First-principles data

According to r²SCAN+rVV10, the ligand transfer F* + Si(CH3)3(NMe2) → NMe2* + SiF(CH3)3, which hands NMe2 to a top Hf atom (originally bonded to 5 F and 1 O) on amorphous HfO2 surface with an F coverage of 6.7 nm⁻² (1.19 nm² slab cell) (remark: one patch of a glass that a learned potential made; the product has a lower form; the surface is metastable, as it has a lower form) has a bond length of the newly formed N–Hf bond in the product state of 2.01 angstrom.